{"compound": "Ba2NAt", "space_group": "R-3m", "method": "r2SCAN+rVV10", "number of electrons in occupied 5p states per Ba atom": 6.0, "mean energy of the filled barium 5p states measured from the valence band edge [eV]": -12.73, "number of electrons in occupied 2p states per N atom": 4.7, "mean energy of the filled nitrogen 2p states measured from the valence band edge [eV]": -0.52, "number of electrons in occupied 6p states per At atom": 5.6, "mean energy of the filled astatine 6p states measured from the valence band edge [eV]": -3.00}
{"compound": "Ca1 Pt2 Y3", "space_group": "Pmc2₁", "method": "DFT-r2SCAN", "number of electrons in occupied 4d states per Y atom": 2.1, "yttrium 4d band centre (filled states only, Fermi level at zero) [eV]": -1.93, "number of electrons in occupied 5d states per Pt atom": 9.0, "platinum 5d band centre (filled states only, Fermi level at zero) [eV]": -3.43}
{"compound": "PuOCl2", "space_group": "Immm", "method": "r2SCAN+rVV10", "number of electrons in occupied 6d states per Pu atom": 1.4, "mean energy of the filled plutonium 6d states measured from the valence band edge [eV]": -3.79, "number of electrons in occupied 5f states per Pu atom": 4.9, "mean energy of the filled plutonium 5f states measured from the valence band edge [eV]": -1.37, "number of electrons in occupied 2p states per O atom": 4.5, "mean energy of the filled oxygen 2p states measured from the valence band edge [eV]": -3.39}
{"compound": "Al1 Se6 Y3", "space_group": "Cmc2₁", "method": "r2SCAN+rVV10", "number of electrons in occupied 4d states per Y atom": 1.7, "number of electrons in occupied 3p states per Al atom": 1.7, "number of electrons in occupied 4p states per Se atom": 4.7, "mean energy of the filled selenium 4p states measured from the valence band edge [eV]": -2.06}
{"compound": "Ge1 In2 Sr1", "space_group": "P2₁/m", "method": "DFT-r2SCAN", "number of electrons in occupied 5s states per In atom": 1.3, "indium 5s band centre (filled states only, Fermi level at zero) [eV]": -5.53, "number of electrons in occupied 5p states per In atom": 2.2, "indium 5p band centre (filled states only, Fermi level at zero) [eV]": -2.98, "number of electrons in occupied 4s states per Ge atom": 1.4, "germanium 4s band centre (filled states only, Fermi level at zero) [eV]": -8.68}
{"compound": "LaCuAl", "space_group": "Pnma", "method": "DFT-r2SCAN", "number of electrons in occupied 5d states per La atom": 2.5, "lanthanum 5d band centre (filled states only, Fermi level at zero) [eV]": -2.10, "number of electrons in occupied 4f states per La atom": 0.2, "lanthanum 4f band centre (filled states only, Fermi level at zero) [eV]": -1.47, "number of electrons in occupied 3d states per Cu atom": 9.7, "copper 3d band centre (filled states only, Fermi level at zero) [eV]": -3.29}
{"compound": "Bi3 O7 Si1", "space_group": "P6₃", "method": "DFT-r2SCAN", "number of electrons in occupied 2p states per O atom": 5.0, "oxygen 2p band centre (filled states only, Fermi level at zero) [eV]": -2.73}
{"compound": "Ni1 Sn3 Sr1", "space_group": "Cmmm", "method": "DFT-r2SCAN", "number of electrons in occupied 3d states per Ni atom": 9.0, "nickel 3d band centre (filled states only, Fermi level at zero) [eV]": -1.78, "number of electrons in occupied 5s states per Sn atom": 1.5, "tin 5s band centre (filled states only, Fermi level at zero) [eV]": -7.42, "number of electrons in occupied 5p states per Sn atom": 2.9, "tin 5p band centre (filled states only, Fermi level at zero) [eV]": -2.66}
{"compound": "Al1 Cl6 Tl3", "space_group": "Cmc2₁", "method": "r2SCAN+rVV10", "number of electrons in occupied 6s states per Tl atom": 1.9, "mean energy of the filled thallium 6s states measured from the valence band edge [eV]": -2.87, "number of electrons in occupied 6p states per Tl atom": 0.7, "number of electrons in occupied 3p states per Al atom": 1.5, "number of electrons in occupied 3p states per Cl atom": 5.4, "mean energy of the filled chlorine 3p states measured from the valence band edge [eV]": -2.22}
{"compound": "As2 Rh1 Sc6", "space_group": "P6̄2m", "method": "DFT-r2SCAN", "number of electrons in occupied 3d states per Sc atom": 1.9, "scandium 3d band centre (filled states only, Fermi level at zero) [eV]": -1.89, "number of electrons in occupied 4d states per Rh atom": 8.4, "rhodium 4d band centre (filled states only, Fermi level at zero) [eV]": -3.05, "number of electrons in occupied 4s states per As atom": 1.6, "arsenic 4s band centre (filled states only, Fermi level at zero) [eV]": -11.62}
{"compound": "Ge2 Ir2 Y1", "space_group": "P4/nmm", "method": "DFT-r2SCAN", "number of electrons in occupied 4p states per Ge atom": 2.8, "germanium 4p band centre (filled states only, Fermi level at zero) [eV]": -4.24}
{"compound": "Co1 Fe1 Ge2 O6", "space_group": "C2/c", "method": "r2SCAN+U", "number of electrons in occupied 4p states per Ge atom": 1.0, "mean energy of the filled germanium 4p states measured from the valence band edge [eV]": -6.52, "number of electrons in occupied 2p states per O atom": 5.1, "mean energy of the filled oxygen 2p states measured from the valence band edge [eV]": -4.89}
{"compound": "Au2 Ba8 Pt1 Rh1", "space_group": "P2/m", "method": "DFT-r2SCAN", "number of electrons in occupied 5p states per Ba atom": 6.0, "barium 5p band centre (filled states only, Fermi level at zero) [eV]": -14.32, "number of electrons in occupied 4d states per Rh atom": 9.1, "rhodium 4d band centre (filled states only, Fermi level at zero) [eV]": -1.78, "number of electrons in occupied 5d states per Pt atom": 9.5, "platinum 5d band centre (filled states only, Fermi level at zero) [eV]": -2.98}
{"compound": "Ba2 N1 Ni2 Sn2", "space_group": "C2/m", "method": "DFT-r2SCAN", "number of electrons in occupied 5p states per Ba atom": 6.0, "barium 5p band centre (filled states only, Fermi level at zero) [eV]": -13.69, "number of electrons in occupied 3d states per Ni atom": 8.7, "nickel 3d band centre (filled states only, Fermi level at zero) [eV]": -2.20, "number of electrons in occupied 5s states per Sn atom": 1.6, "tin 5s band centre (filled states only, Fermi level at zero) [eV]": -7.37}
{"compound": "rhombohedral perovskite praseodymium aluminate", "method": "DFT-r2SCAN", "number of electrons in occupied 5d states per Pr atom": 1.2, "mean energy of the filled praseodymium 5d states measured from the valence band edge [eV]": -2.58, "number of electrons in occupied 3p states per Al atom": 0.6, "mean energy of the filled aluminum 3p states measured from the valence band edge [eV]": -3.88, "number of electrons in occupied 2p states per O atom": 5.0, "mean energy of the filled oxygen 2p states measured from the valence band edge [eV]": -2.16}
{"compound": "Co1 Ir1 P1", "space_group": "F4̄3m", "method": "DFT-r2SCAN", "number of electrons in occupied 3d states per Co atom": 8.0, "cobalt 3d band centre (filled states only, Fermi level at zero) [eV]": -1.64, "number of electrons in occupied 5d states per Ir atom": 7.9, "iridium 5d band centre (filled states only, Fermi level at zero) [eV]": -3.75, "number of electrons in occupied 3p states per P atom": 3.5, "phosphorus 3p band centre (filled states only, Fermi level at zero) [eV]": -6.29}
{"compound": "Au1 Cu1 Ir1", "space_group": "P4/nmm", "method": "DFT-r2SCAN", "number of electrons in occupied 5d states per Ir atom": 7.9, "iridium 5d band centre (filled states only, Fermi level at zero) [eV]": -3.69, "number of electrons in occupied 3d states per Cu atom": 9.7, "copper 3d band centre (filled states only, Fermi level at zero) [eV]": -2.64, "number of electrons in occupied 5d states per Au atom": 9.8, "gold 5d band centre (filled states only, Fermi level at zero) [eV]": -4.56}
{"compound": "Bi1 La2 Te6 Tl3", "space_group": "C2/m", "method": "r2SCAN+rVV10", "number of electrons in occupied 6s states per Bi atom": 2.0, "mean energy of the filled bismuth 6s states measured from the valence band edge [eV]": -11.12, "number of electrons in occupied 6p states per Bi atom": 2.5, "number of electrons in occupied 5s states per Te atom": 1.7, "mean energy of the filled tellurium 5s states measured from the valence band edge [eV]": -10.64, "number of electrons in occupied 5p states per Te atom": 4.4}
{"compound": "Ir4 La7 Pd1", "space_group": "Cm", "method": "DFT-r2SCAN", "number of electrons in occupied 4d states per Pd atom": 9.2, "palladium 4d band centre (filled states only, Fermi level at zero) [eV]": -3.59}
{"compound": "Au3 Mg1 Sr2 Zn4", "space_group": "P4̄m2", "method": "DFT-r2SCAN", "number of electrons in occupied 5d states per Au atom": 9.8, "gold 5d band centre (filled states only, Fermi level at zero) [eV]": -4.88, "number of electrons in occupied 3d states per Zn atom": 10, "zinc 3d band centre (filled states only, Fermi level at zero) [eV]": -7.53}
{"compound": "As6 Sc5 Zr5", "space_group": "Amm2", "method": "DFT-r2SCAN", "number of electrons in occupied 3d states per Sc atom": 1.9, "scandium 3d band centre (filled states only, Fermi level at zero) [eV]": -1.93, "number of electrons in occupied 4d states per Zr atom": 3.3, "zirconium 4d band centre (filled states only, Fermi level at zero) [eV]": -2.23, "number of electrons in occupied 4s states per As atom": 1.5, "arsenic 4s band centre (filled states only, Fermi level at zero) [eV]": -11.83}
{"compound": "Al1 Tb2", "space_group": "Pnma", "method": "DFT-r2SCAN", "number of electrons in occupied 5d states per Tb atom": 2.1, "terbium 5d band centre (filled states only, Fermi level at zero) [eV]": -1.52, "number of electrons in occupied 3p states per Al atom": 2.3, "aluminum 3p band centre (filled states only, Fermi level at zero) [eV]": -1.73}
{"compound": "Na1 O4 Rb1 Ru1", "space_group": "P2₁/m", "method": "DFT-r2SCAN", "number of electrons in occupied 4p states per Rb atom": 6.0, "mean energy of the filled rubidium 4p states measured from the valence band edge [eV]": -10.42, "number of electrons in occupied 4d states per Ru atom": 5.5, "mean energy of the filled ruthenium 4d states measured from the valence band edge [eV]": -5.72, "number of electrons in occupied 2p states per O atom": 4.8, "mean energy of the filled oxygen 2p states measured from the valence band edge [eV]": -3.71}
{"compound": "6H-Ba₃SmRu₂O₉", "method": "DFT-r2SCAN", "number of electrons in occupied 5p states per Ba atom": 5.9, "mean energy of the filled barium 5p states measured from the valence band edge [eV]": -12.20, "number of electrons in occupied 5d states per Sm atom": 1.4, "mean energy of the filled samarium 5d states measured from the valence band edge [eV]": -3.76, "number of electrons in occupied 4d states per Ru atom": 5.7, "mean energy of the filled ruthenium 4d states measured from the valence band edge [eV]": -4.32}
{"compound": "O7 P2 W1", "space_group": "Pa3̄", "method": "r2SCAN+U", "number of electrons in occupied 5d states per W atom": 3.5, "mean energy of the filled tungsten 5d states measured from the valence band edge [eV]": -4.29, "number of electrons in occupied 3p states per P atom": 0.9, "mean energy of the filled phosphorus 3p states measured from the valence band edge [eV]": -7.17, "number of electrons in occupied 2p states per O atom": 4.9, "mean energy of the filled oxygen 2p states measured from the valence band edge [eV]": -4.98}
{"compound": "In1 Mg8 Pt2", "space_group": "C2/m", "method": "DFT-r2SCAN", "number of electrons in occupied 5d states per Pt atom": 9.6, "platinum 5d band centre (filled states only, Fermi level at zero) [eV]": -3.58, "number of electrons in occupied 5s states per In atom": 1.7, "indium 5s band centre (filled states only, Fermi level at zero) [eV]": -5.58, "number of electrons in occupied 5p states per In atom": 3.7, "indium 5p band centre (filled states only, Fermi level at zero) [eV]": -2.24}
{"compound": "Br5 C1 Nd3", "space_group": "P1̄", "method": "r2SCAN+rVV10", "number of electrons in occupied 5d states per Nd atom": 1.9, "mean energy of the filled neodymium 5d states measured from the valence band edge [eV]": -3.81, "number of electrons in occupied 2p states per C atom": 3.1, "mean energy of the filled carbon 2p states measured from the valence band edge [eV]": -4.23, "number of electrons in occupied 4p states per Br atom": 5.3, "mean energy of the filled bromine 4p states measured from the valence band edge [eV]": -4.99}
{"compound": "Ba4 In13 Pt9", "space_group": "P6̄m2", "method": "DFT-r2SCAN", "number of electrons in occupied 5p states per In atom": 2.1, "indium 5p band centre (filled states only, Fermi level at zero) [eV]": -3.27}
{"compound": "Ce2Co15Al2", "space_group": "R-3m", "method": "DFT-r2SCAN", "number of electrons in occupied 3p states per Al atom": 2.5, "aluminum 3p band centre (filled states only, Fermi level at zero) [eV]": -4.31}
{"compound": "Ag2 Fe1 O8 Rb1 V2", "space_group": "P3̄", "method": "r2SCAN+U", "number of electrons in occupied 3d states per V atom": 3.0, "mean energy of the filled vanadium 3d states measured from the valence band edge [eV]": -3.58, "number of electrons in occupied 2p states per O atom": 4.9, "mean energy of the filled oxygen 2p states measured from the valence band edge [eV]": -2.79}
{"compound": "Mn2 Sn7 Y3", "space_group": "Cmmm", "method": "DFT-r2SCAN", "number of electrons in occupied 4d states per Y atom": 2.1, "yttrium 4d band centre (filled states only, Fermi level at zero) [eV]": -2.38, "number of electrons in occupied 3d states per Mn atom": 5.8, "manganese 3d band centre (filled states only, Fermi level at zero) [eV]": -2.87, "number of electrons in occupied 5s states per Sn atom": 1.5, "tin 5s band centre (filled states only, Fermi level at zero) [eV]": -7.58}
{"compound": "Au1 Co1 Ir2 La6", "space_group": "R3", "method": "DFT-r2SCAN", "number of electrons in occupied 5d states per Ir atom": 8.0, "iridium 5d band centre (filled states only, Fermi level at zero) [eV]": -2.74, "number of electrons in occupied 5d states per Au atom": 9.5, "gold 5d band centre (filled states only, Fermi level at zero) [eV]": -5.24}